Computed values

PbCdSeTe [R3m] / AM05 (remark: doubtful: the gap is so narrow that the bands may be crossed or inverted) / calculated minimum direct band gap: 0.859 eV
In₃AlP₂As₂ [Pmm2], +1.5% isotropic strain within the (001) plane / HSE06@PBE / calculated minimum direct band gap: 0.959 eV
Ga₇AlP₃As₅ [Pm], -2% isotropic strain within the (001) plane / DFT-PBEsol / calculated minimum direct band gap: 0.993 eV
LaLuTa₂O₈ [C2], -3.6% (100) biaxial strain, out-of-plane dimension fixed / DFT (LDA) / calculated minimum direct band gap: 3.906 eV